Computed values

fluorinated β-phase Ga2O3(010) with 11.6 F per square nanometre, reaction Ga* + 3 F* + 3 SiBr4(g) → Ga vacancy + GaBr3(g) + 3 SiFBr3(g) at a top Ga atom (originally bonded to 3 F and 2 O), periodic surface cell, 1.37 nm² in area
functional: HSE06-D3(BJ)//r²SCAN+rVV10
remark: r2SCAN+rVV10 missed its lab check on which materials etch; the surface is metastable, as it has a lower form
overall ΔE per removed atom: 1.32 eV

single-electron reduction of the [Co(C3H2O4)(H2O)4]⁺ cation to its neutral form in water, ligand, in any protonation state: malonate
functional: PBE0-D3(BJ)/SMD//B3LYP-D4 with 12 explicit outer waters
remark: the method's mean absolute error on like measurements is 0.19 V; a structure keeps a stray imaginary mode
standard-state reduction potential referenced to SHE: 1.53 V

the gas-phase dissociation GaMe2(tBu) → GaMe(tBu) + CH3
functional: B2GP-PLYP-D3(BJ)//ωB97X-D3(BJ)
remark: not checked against measurements
D_0: 3.13 eV

sinoite (disilicon dinitride oxide), vacancy-vacancy pair (v(O)–v(Si)), charge 0, spin 1, about C1 symmetry, nucleus: Si with 1 O at 1.63 Å and 3 N at 1.69 to 1.74 Å, 1.69 Å from the atom with the most spin, the lower in isotropic coupling's size of 2 such
functional: DD-PBE0 on HSE06 geometries
remark: the ground state is unsure
Voronoi atomic spin population ρ: 0.009 electrons

Al0.5Ga0.5N grown pseudomorphically on GaN(0001), mean line of the regular Ga atoms inside the GaN in a stack
functional: HSE06 ΔSCF
remark: one small model of the interface; the alloy is an ordered stand-in
Ga 2p core-electron binding energy shift (ΔCEBE) from gas-phase GaCl3 (vacuum-level reference) to the solid (GaN VBM reference): -11.12 eV

a shorted capacitor of polar (Pca21) Hf0.5Zr0.5O2 (001) between Ti-ended TiN(111) electrodes, 10 cation planes thick, ordered alloy, rock-salt TiN strained to fit the film, abrupt single-domain model, polarization counted from cubic fluorite, at the interface that the polarization points away from
functional: r²SCAN+rVV10
remark: not checked against measurements; the film became distorted at an interface
areal density of contacts between oxygen in the film and titanium in the electrode: 22.7 per nm²
shortest distance from a film oxygen atom to an electrode titanium atom: 2.08 angstrom
mean interfacial bond length between film O and electrode Ti: 2.16 angstrom
areal density of contacts between zirconium in the film and titanium in the electrode: 13.9 per nm²
shortest distance from a film zirconium atom to an electrode titanium atom: 2.90 angstrom
mean interfacial bond length between film Zr and electrode Ti: 3.47 angstrom

iridium (No. 225), interstitial helium diffusion
functional: r²SCAN
remark: not checked against measurements
classical energy barrier to three-dimensional migration (no ZPE): 0.17 eV
ZPE-corrected migration barrier for 3D diffusion: 0.15 eV

gas-phase bond fission of SeO2Br2 yielding SeOBr2 + O
functional: PBE0-D3(BJ)//ωB97X-D3(BJ)
remark: not checked against measurements
D_0: 2.21 eV

OH-terminated amorphous HfO2 (6.7 OH nm⁻²), reaction [C4H4N]* + Hf(NMe2)4 → NMe2* + [C4H4N]Hf(NMe2)3 (Hf(NMe2)4 = tetrakis(dimethylamido)hafnium) at a full inhibitor layer of pyrrole (bound by pyrrole + OH* → C4H4N* + H2O; 3.3 per nm²), less one molecule per cell,, 1.19 nm² of surface per supercell
functional: HSE06-D3(BJ)//r²SCAN+rVV10
remark: not checked against measurements; from a constrained structure, not a true saddle; one patch of a glass that a learned potential made; the products lie above the transition state
transition-state energy referenced to the reactants at infinite separation: -0.52 eV

gaseous RhH(PF3)4, name: hydridotetrakis(trifluorophosphine)rhodium
functional: ωB97X-D3(BJ)
maximum P-Rh-P angle: 119 °

transition state for SiCl3(CH2CH2CH3) + Si(NH2)3 → SiCl2(CH2CH2CH3) + SiCl(NH2)3 in the gas phase, doublet path; second reactant: a molecular model of a K centre, which is a threefold Si with an unpaired electron; surface modeled: silicon nitride
functional: ωB97X-D3(BJ)
length of the breaking Si–Cl bond: 2.31 angstrom
Mayer bond order of the breaking Si–Cl bond: 0.68
Si···Cl separation in the nascent bond: 2.56 angstrom
BO_Mayer(Si–Cl) of the forming bond: 0.41

Ag at the Σ5 (001) twist grain boundary in bcc Mo, one solute atom per 0.99 nm²
functional: r²SCAN
remark: only its sign was checked against measurements
change in Griffith work of interfacial separation per solute atom (Rice-Wang, negative if embrittling), solute at the energetically preferred site on either fracture surface: -1.59 eV
W_sep(segregated) − W_sep(clean), solute at the lowest-energy site on either fracture surface: -0.26 J m⁻²